Calculated properties

compound & space group & functional & Eg^dir − Eg (HSE06+G0W0) [eV] \\
\hline
2H-MoSe2 & P63/mmc & G0W0@HSE06 & 0.47 \\